Computed values

r²SCAN+rVV10 gives the (111) surface plane of CuSO4·5H2O (space group P-1) a surface energy of 0.4 J/m2.
PBEsol gives the (20-21) surface plane of ZrTa2N2 (space group P6_3/mmc) a surface energy of 2.6 J/m2.
r²SCAN gives the (010) surface plane of TaRe4C5 (space group Amm2) a surface energy of 3.4 J/m2.
r²SCAN+rVV10 gives the (011) surface plane of InRhO2(OH)2 (space group Pm) a surface energy of 1.4 J/m2.
r²SCAN+rVV10 gives the (100) surface of Y2Rh3AuHg2 (space group Pm) a surface energy of 1.4 J/m2.
r²SCAN predicts that the (001) surface plane of Ba6Bi2O11 (space group P1) has a surface energy of 0.8 J/m2.
r²SCAN predicts that the (10-17) surface of Ag2Th2N2TeSe (space group R3m) (remark: may be polar) has a surface energy of 0.6 J/m2.
r²SCAN gives the (010) surface plane of Ba2Sb2Te5 (space group P2_12_12_1) a surface energy of 0.2 J/m2.
r²SCAN gives the (11-20) surface plane of C40 VSi2 a surface energy of 2.2 J/m2.
r²SCAN+U gives the (110) surface plane of KCuNiF6 (space group F-43m) a surface energy of 0.8 J/m2.
r²SCAN+rVV10 gives the (010) surface plane of Cu3In3Ga2P2S6 (space group Cm) a surface energy of 0.9 J/m2.
r²SCAN+rVV10 gives the (20-1) surface plane of InSe (space group C2/m) a surface energy of 0.3 J/m2.